amorphous InGaZnO₄, In atom (with a share of the trapped electrons; neighbours O at 2.13, 2.19, 2.38 and 2.61 Å; nearest metal Zn at 2.94 Å; 2.87 Å from the defect) at interstitial H (charge -1; as a hydroxyl; nearest metals Ga at 2.4 Å, Ga at 2.6 Å, Zn at 2.9 Å, In at 2.9 Å and Zn at 3.0 Å) by HSE06 ΔSCF on r2SCAN geometries (remark: not checked against measurements; a learned potential made the glass; it may ionize in a larger cell; metals trap two of the electrons, and in HSE06 such forms are almost never as stable as charge +1; includes a lasting rearrangement of the glass; without the cell's charged background, about 0.2 eV higher per unit of positive charge) → XPS chemical shift ΔE_b of the In 3d level relative to its mean in the defect-free film -1.19 eV